MS-B86bl predicts that the Sc-Ru-Al compound Sc₂RuAl (P4/mmm, #123) (1.5 GPa) has a DOS within ~0.2 eV of EF of 0.411 states/eV per atom and an average vF of 5.017 10⁵ m/s. PET-MAD-S 1.6 (machine-learned potential) predicts that the Nb-Ta-Mo compound Nb₄TaMo₃ (P4/mmm, #123) has a Hill shear modulus of 60.15 GPa, an isotropic Young's modulus in the Voigt–Reuss–Hill (VRH) scheme of 158.3 GPa, an elastic stiffness c11 of 252.9 GPa, an elastic stiffness c12 of 90.51 GPa, an elastic stiffness c13 of 90.57 GPa and an elastic stiffness c33 of 241.9 GPa. DFT-PBEsol gives YScZr (I4mm) a formation enthalpy of 0.07 eV atom⁻¹. hybrid DFT (HSE06) gives the aluminum copper nitride AlCuN (P4/nmm, #129) (12 GPa) (remark: without LO-TO splitting) a maximum zone-center phonon frequency (no LO-TO splitting) of 706 1/cm. PBEsol+SOC predicts that the Ti-Nb-Al compound TiNbAl (P6₃/mmc, #194) has a DOS within ~0.2 eV of EF of 0.473 states/eV per atom. HSE06+D3(BJ) predicts that K₂ThI₅Br (Cm, #8) has a theoretical band gap of 4.17 eV. PET-MAD-S 1.6 (machine-learned potential) gives ordered GeS₀.₇₅Se₀.₂₅ (I4/mmm, #139) (remark: without LO-TO splitting) a maximum zone-center phonon frequency (no LO-TO splitting) of 194 1/cm. BEEF-vdW predicts that AgScO2 (P63/mmc) has a volume of 14.4 Å^3/atom.